Calculated properties

crystal	symmetry	system	method	remark	E$_{form}$ [eV]
KNaNbO$_{5}$Sm	No. 129	neutral Va$_{\mathrm{Sm}}$, pure-element reservoirs, 36-atom supercell	GGA-PBEsol	-	10.54
Al$_{2}$Mg$_{6}$Sr	No. 123	neutral N$_{\mathrm{i}}$, pure-element reservoirs, 72-atom supercell	optB88-vdW	doubtful: it includes the strain energy of another functional's geometry	-1.48
AuCu$_{4}$Sn$_{3}$	No. 25	neutral Sn$_{\mathrm{Au}}$, pure-element reservoirs, 32-atom supercell	AM05	doubtful: it includes the strain energy of another functional's geometry	-0.83
tungstenite (tungsten disulphide)	No. 194	neutral Ar$_{\mathrm{i}}$, W-rich environment, 24 atoms per supercell	AM05	doubtful: it includes the strain energy of another functional's geometry	3.25
Bi$_{2}$BrO$_{4}$Sm	No. 123	neutral Va$_{\mathrm{Bi}}$, pure-element reservoirs, 32-atom supercell	GGA-PBEsol	-	4.53
K2SnSe3	P-1	neutral Sn vacancy, 36-atom cell, from the pure elements	HSE	-	2.28
Al$_{5}$InP$_{6}$	No. 21	neutral Va$_{\mathrm{Al}}$ (site 3 of 3), pure-element reservoirs, 24-atom supercell	r²SCAN	-	5.41
N$_{3}$TaW$_{2}$	No. 156	neutral Va$_{\mathrm{W}}$ (site 3 of 4), pure-element reservoirs, 48-atom supercell	r²SCAN+rVV10	doubtful: it includes the strain energy of another functional's geometry	0.69
Ir3Pt	P4/mmm	neutral Ir vacancy (next to 12 Ir), 48-atom cell, Ir-rich	rev-vdW-DF2	doubtful: it includes the strain energy of another functional's geometry	1.90
1T-platinum diselenide	-	neutral Va$_{\mathrm{Pt}}$, Pt-rich environment, 27 atoms per supercell	MACE-MPA-0 (machine-learned potential)	doubtful: it includes the strain energy of another functional's geometry	1.99
CuSbSnS4	Imma	neutral S interstitial, 28-atom cell, from the pure elements	PET-OMat-S (machine-learned potential)	-	1.05
BaCaIr$_{2}$N$_{2}$	No. 115	neutral Va$_{\mathrm{Ba}}$, pure-element reservoirs, 24-atom supercell	GGA-PBEsol	doubtful	4.36